Calculations on CdPbSSe (space group P3m1) (on the lattice of CdHgSSe) with PBE yield an electron effective mass of 0.21 m_e.